DFT results

Crystal; Method; Remark; Result
Be(0001) (P6₃/mmc) contact on Te(101̄0) (P3₁21); r2SCAN+rVV10 with HSE06 band edges; this method failed a lab check: a barrier's change between two metals on one substrate; "barrier height ΦBn 0.44 eV; barrier height ΦBp -0.03 eV"
Sn(100) on top of LiGaO₂(010); r2SCAN+rVV10 with HSE06 band edges; -; barrier height ΦBn 1.44 eV
a-ZrO₂ on an InGaAs₂ substrate; r2SCAN with hybrid band edges; "a learned potential made the glass; this method failed its lab check"; "conduction band offset (ZrO₂ relative to InGaAs₂) 2.335 eV; valence band offset (InGaAs₂ relative to ZrO₂) 2.592 eV"
La₁₀Si₈O₃(101̄0) (P6/mmm) contact on SiO₂(100) (I4̄2d); r2SCAN+rVV10 with HSE06 band edges; this method failed a lab check: a barrier's change between two metals on one substrate; "barrier height ΦBn 2.26 eV; barrier height ΦBp 5.57 eV"
Ta₂B(001) (I4/mcm) contact on LaOF(001) (P4/nmm); r2SCAN+rVV10 with HSE06 band edges; this method failed a lab check: a barrier's change between two metals on one substrate; "barrier height ΦBn 2.86 eV; barrier height ΦBp 3.54 eV"
CrB(021) (Cmcm) contact on ZnTiO₃(011̄5) (R3̄); r2SCAN+rVV10 with HSE06 band edges; this method failed a lab check: a barrier's change between two metals on one substrate; "barrier height ΦBn 1.27 eV; barrier height ΦBp 3.49 eV"
a-Ti₀.₆Hf₀.₄O₂ on a GaN substrate; r2SCAN with hybrid band edges; "a learned potential made the glass; this method failed a lab check: barrier for electrons"; conduction band offset (Ti₀.₆Hf₀.₄O₂ relative to GaN) 0.824 eV
P-3m1 TiTe2(0001) on P-4m2 Ga2AsP(100) [zincblende (110)]; r2SCAN+rVV10 with HSE06 band edges; this method failed a lab check: a barrier's change between two metals on one substrate; "barrier height ΦBn 1.43 eV; barrier height ΦBp 0.33 eV"